Simulation summary

r²SCAN run on AlAs (space group F-43m), cleavage on the (111) plane, cut between atomic planes 2.46 Å apart, with Al outermost on one side and As on the other (remark: not checked against measurements) finished: theoretical cohesive strength for rigid-block separation = 18.6 GPa, critical opening δc at peak cohesive stress = 0.65 Å
r²SCAN run on monoclinic ZrO2, Cr_Zr, charge state +2 (remark: metastable, as the same atoms form a lower defect; the ground state's spin is unsure) finished: Bader partial charge q on one zirconium atom lying 3.2 Å from the defect center = 2.66 e, Bader partial charge q on one zirconium atom lying 3.4 Å from the defect center = 2.67 e, Bader partial charge q on one zirconium atom lying 3.5 Å from the defect center = 2.66 e, Zr Bader charge averaged over 2 atoms located 3.6 Å from the center of the defect = 2.67 e, partial charge q from Bader analysis of one O atom 3.6 Å away from the defect center, the lower in signed value of 2 types there = -1.35 e, O Bader charge averaged over 2 atoms of the type with the higher signed value among 2 types 3.6 Å from the defect center = -1.29 e